CaAuGe in P-6m2, on the lattice of BaAuGe by M06-SX => density of states within about 0.2 eV of the Fermi level 0.315 states/eV per atom, mean Fermi velocity 9.904 10⁵ m/s
tetragonal ZrVLi intermetallic in P4/nmm, P = 2.5 GPa by SG4 => density of states within about 0.2 eV of the Fermi level 0.843 states/eV per atom
hexagonal VMoS2Se2 in P-6m2 by rVV10 => density of states within about 0.2 eV of the Fermi level 0.418 states/eV per atom, spin polarisation near the Fermi level -51.21 %, shear modulus (Hill average) 28.98 GPa, Young's modulus (Hill average) 72.85 GPa, elastic constant C11 164.9 GPa, elastic constant C12 43.36 GPa
BaAuSn in P63/mmc, +1.5% biaxial strain in the (11-20) plane by TASK => density of states within about 0.2 eV of the Fermi level 0.846 states/eV per atom
orthorhombic EuScZn4 intermetallic in Pmmm by HSE06 => density of states within about 0.2 eV of the Fermi level 0.470 states/eV per atom, spin polarisation near the Fermi level 17.21 %, shear modulus (Hill average) 31.17 GPa, Young's modulus (Hill average) 77.49 GPa, largest spin moment on one atom 6.997 μB, Poisson's ratio (Hill average) 0.243
InGa3NAs3 in Amm2 by LDA => density of states within about 0.2 eV of the Fermi level 0.222 states/eV per atom
monoclinic lutetium scandium sulfide (LuSc2S4) in C2/m by PBEsol => density of states within about 0.2 eV of the Fermi level 0.276 states/eV per atom
hexagonal Ti3Ru3BP2 in P-62m by PBEsol => density of states within about 0.2 eV of the Fermi level 0.726 states/eV per atom, shear modulus (Hill average) 122.1 GPa, Young's modulus (Hill average) 313.7 GPa, elastic constant C11 430.7 GPa, elastic constant C12 167.5 GPa, elastic constant C13 179.7 GPa
orthorhombic TiCu2 intermetallic in Cmcm by SOGGA11 => density of states within about 0.2 eV of the Fermi level 0.678 states/eV per atom, energy relative to the P6/mmm structure -2.33 meV/atom
trigonal InB3N2As2 in P3m1 by HSE06 => density of states within about 0.2 eV of the Fermi level 0.042 states/eV per atom
tetragonal WRh2Al intermetallic in P4/mmm by LDA => density of states within about 0.2 eV of the Fermi level 0.299 states/eV per atom, mean Fermi velocity 6.183 10⁵ m/s
orthorhombic HfVCN in Pmn2_1 by HSE06 => density of states within about 0.2 eV of the Fermi level 0.130 states/eV per atom
cubic Li2AgIn intermetallic in F-43m by LDA => density of states within about 0.2 eV of the Fermi level 0.309 states/eV per atom, mean Fermi velocity 10.54 10⁵ m/s
SrMg2InSn in I4mm, +1.8% shear strain between [110] and [001] by HISS+SOC => density of states within about 0.2 eV of the Fermi level 0.204 states/eV per atom, energy relative to the unstrained cell 1.019 meV/atom, shear stress 0.645 GPa
CoSb2 in I4/mcm by r2SCAN+rVV10 => density of states within about 0.2 eV of the Fermi level 0.834 states/eV per atom
trigonal TaHfS3Se in P3m1, same cell size and shape as VHfS3Se by rVV10 => density of states within about 0.2 eV of the Fermi level 0.426 states/eV per atom
In2Al2PSb3 in R3m, -2% biaxial strain in the (0001) plane by PBEsol => density of states within about 0.2 eV of the Fermi level 0.068 states/eV per atom, energy relative to the unstrained cell 7.858 meV/atom, mean in-plane stress, positive in tension -2.188 GPa
Ta2GaC MAX phase in P6_3/mmc by AM05 => density of states within about 0.2 eV of the Fermi level 0.371 states/eV per atom
PdGe in P213 by MS-PBEl (remark: doubtful: the cell isn't fully relaxed) => density of states within about 0.2 eV of the Fermi level 0.329 states/eV per atom
cubic ReGa intermetallic in P2_13 by r2SCAN+SOC => density of states within about 0.2 eV of the Fermi level 0.751 states/eV per atom
monoclinic ScPdAu4 intermetallic in C2/m by HSE06 => density of states within about 0.2 eV of the Fermi level 0.344 states/eV per atom
tetragonal Pt2CoAl3 intermetallic in P4/mmm, -1.5% axial strain in the [110] direction by PBEsol => density of states within about 0.2 eV of the Fermi level 0.451 states/eV per atom, energy relative to the unstrained cell 1.416 meV/atom, uniaxial stress, positive in tension -2.701 GPa
Pt3In2Te2 in R-3m by LDA => density of states within about 0.2 eV of the Fermi level 0.403 states/eV per atom
tetragonal zirconium nickel copper silicide (ZrNiCuSi2) in I-4m2 by HSE06 => density of states within about 0.2 eV of the Fermi level 0.194 states/eV per atom
tetragonal lanthanum platinum germanide (LaPtGe3) in I4mm, uniaxial [001] strain of +3%, laterally clamped by PBEsol => density of states within about 0.2 eV of the Fermi level 0.271 states/eV per atom, energy relative to the unstrained cell 8.500 meV/atom, uniaxial stress, positive in tension 4.373 GPa
ε-Mn4N, P = 6 GPa by HSE06 => density of states within about 0.2 eV of the Fermi level 0.518 states/eV per atom, spin polarisation near the Fermi level -81.76 %, largest spin moment on one atom 4.184 μB [observed: Mn4N (Pm-3m) at ambient pressure: ordered moment = 0.9 μB (for Mn, face-centre site)]
rhombohedral SrCaPt3Zn intermetallic in R3m, +1.5% axial strain in the [1-100] direction by PBEsol => density of states within about 0.2 eV of the Fermi level 0.286 states/eV per atom, energy relative to the unstrained cell 2.181 meV/atom, uniaxial stress, positive in tension 2.450 GPa
hexagonal SrPt2Hg3 intermetallic in P6/mmm by HSE06 => density of states within about 0.2 eV of the Fermi level 0.355 states/eV per atom
LaNbSi3 in P63/mmc by TPSS => density of states within about 0.2 eV of the Fermi level 0.476 states/eV per atom
BaGeAs in P-6m2 by HSE03 (remark: doubtful) => density of states within about 0.2 eV of the Fermi level 0.358 states/eV per atom, mean Fermi velocity 7.724 10⁵ m/s
orthorhombic hafnium cadmium nitride (Hf2CdN) in Cmcm by HSE06 => density of states within about 0.2 eV of the Fermi level 0.303 states/eV per atom
cubic lutetium aluminum oxide (Lu6Al2O) in Fm-3m by vdW-DF-cx => density of states within about 0.2 eV of the Fermi level 0.797 states/eV per atom